Compound & Space group & System & Method & Remark & Result & expt. \\
\hline
InGaS3 & No. 12 & (001) face, film thickness 7.0 Å & PBEsol & doubtful: a label or description may not fit the structure that was computed & EA 4.36 eV & - \\
quartz (SiO2) & No. 154 & (0001) face, film thickness 7.3 Å & r2SCAN+D3(BJ) & - & EA 4.45 eV & SiO2 (phase not stated): electron affinity = 0.9 eV \\
Ti2GeSi3 & No. 5 & (100) face, film thickness 8.5 Å & PBE & - & DOS within ~0.2 eV of E_F 0.499 states/eV per atom & - \\
Sn4S3Se2Te3 & No. 6 & Cl-for-Se substitution (site 1 of 2), substitution level 1/4 & rVV10 & doubtful: it includes the strain energy of another functional's geometry & substitution energy E_sub -1.06 eV & - \\
TiVO4 & No. 31 & (100) face, film thickness 5.6 Å & PBE+U & - & net magnetization 0.17 μB per atom & - \\
C14 Be2Fe & - & (10-10) face, film thickness 7.2 Å & PBEsol & - & avg. NN distance r_NN 2.138 Å; extent of the slab's atomic coordinates along the surface normal 6.214 Å; minimum distance between any two atoms 1.962 Å & - \\
Cd3HgZn2S6 & No. 8 & Mg-for-Cd substitution (site 2 of 3), substitution level 1/9 & PBE & - & substitution energy E_sub -1.62 eV & - \\
HfTaTe4 & - & Sc substituting for Hf in a sheet, 16.7% Sc & PBEsol & - & work function 4.65 eV & - \\